* the reaction Rh(acac)3* + H* → Rh(acac)2* + Hacac* on Rh(111) precovered with 7.6 H per nm², 1.57 nm² cell, Hacac: acetylacetone (enol), acac: acetylacetonate: harmonic transition-state theory on r2SCAN+rVV10//rev-vdW-DF2 (remark: the same calculation in rev-vdW-DF2 missed its lab check on clean surfaces' barriers; the barrier may be too high, as the path starts above the reactants' lowest state; the energy of spin polarization is rev-vdW-DF2's; DFT didn't follow the whole path; the slab's lower magnetic state isn't used; may be too fast, as any rise to the separated fragments isn't counted) log10 of the forward rate constant in s⁻¹ (200 °C, per site at unit coverages) -9.2, log10 of the forward rate constant in s⁻¹ (300 °C, per site at unit coverages) -5.0, log10 of the forward rate constant in s⁻¹ (400 °C, per site at unit coverages) -2.0
* elementary step CHCH2CCCHCHC* + * → CHCHCCCHCHC* + H* on Ir(211): harmonic transition-state theory on rev-vdW-DF2 (remark: this method missed its lab check on barriers) log10 of the forward rate constant in s⁻¹ (200 °C) 6.8, log10 of the forward rate constant in s⁻¹ (300 °C) 8.1, log10 of the forward rate constant in s⁻¹ (400 °C) 9.0, log10 of the backward rate constant in s⁻¹ (300 °C, per site at unit coverages) 4.0